DFT results

We ran r2SCAN+U on CoLaAsO6 [No. 5] and found that its effective valence band density of states (300 K) is 5.8e+19 per cm³, its ΔE to next VB (same spin) is 0.30 eV and its E_VBM − E_VBM(opposite spin) is 0.16 eV.